Computed values

r2SCAN+U run on Y2CoF8 in C2/m, (001) surface, ending in F over 2 F, from the bulk band edges finished: electron affinity = 3.2 eV